Computed values

Q: What does HSE06 on r2SCAN geometries give for an O atom (bonded to 2 In, 1 Ga and 1 Zn; 2.54 Å from the defect) at an O vacancy holding one H (charge +1; as H on metal; the missing O was bonded to 2 In, 1 Ga and 1 Zn; nearest metals Ga at 2.0 Å, In at 2.3 Å, Zn at 2.3 Å, In at 2.4 Å and Zn at 3.3 Å) in amorphous-phase InGaZnO4 (remark: such values missed their lab check; a learned potential made the glass)?
A: The quadrupole coupling C_Q of ¹⁷O is 2.39 MHz.